{"formula": "transition state of the gas-phase ligand exchange SiH2(CH2CH3)(N(CH3)2) + Zn(C2H5)2 → SiH(CH2CH3)2(N(CH3)2) + ZnH(C2H5)", "case": "singlet path", "xc": "ωB97X-D3(BJ)", "bond-forming Zn···H distance [Å]": 2.07, "Mayer bond order (MBO) of the Zn–H bond being formed": 0.23}